Calculated properties

1. the reaction CH2NH2* → CH2* + NH2* on Al-terminated Ni2Al3(10-11): rev-vdW-DF2 C-N distance in the transition state (breaking bond) 2.48 Å, magnitude of the transition state's imaginary frequency (rigid slab) 294 cm-1, net Bader charge on the adsorbate in the transition state -1.34 e, zero-point correction to the forward barrier -0.19 eV
2. CH₂CCN* → CH₂CC* + N* on Al/Cu-terminated θ-CuAl₂(101): rev-vdW-DF2 C-N distance in the transition state (breaking bond) 1.78 Å, magnitude of the transition state's imaginary frequency (rigid slab) 177 cm-1, net Bader charge on the adsorbate in the transition state -3.80 e, zero-point correction to the forward barrier -0.08 eV